Calculated properties

a-SiCN:H (39 at.% H, Si$_{36}$N$_{22}$C$_{28}$H$_{54}$), reaction Si-N + CH3OH → Si-OCH3 + H-N of one molecule with one Si-N bond, at one 1.79 Å bond picked for a low product, with the attacked Si bonded to 4 N, and the leaving N to 3 Si at angles of 112° and 127° to the bond, before the molecule comes; r²SCAN+rVV10 (remark: the glass is a bond-switching model); Bader atomic charge Q of the attacked silicon centre: 3.08 e; partial charge (Bader) on the leaving N: -2.32 e
porous OSG low-k dielectric (SiCOH) with Si:CH3 = 3:2 (represented by Si$_{27}$C$_{18}$O$_{45}$H$_{54}$), reaction Si-CH3 + H2 → Si-H + CH4 of one molecule with one Si-CH3 bond, transition state of attack on Si (linked to 3 O, 1 C) with C leaving (linked to 3 H, 1 Si, at 111°/111°/111° to the bond), for one representative linkage of 1.84 Å; r²SCAN+rVV10 (remark: the glass is a bond-switching model; other bonds change too); Bader atomic charge Q of the attacked silicon centre: 3.19 e; partial charge (Bader) on the leaving C: -0.47 e; Bader charge q of the attacking H from the incoming molecule: -0.51 e; Bader charge q(H) of the transferred atom: 0.10 e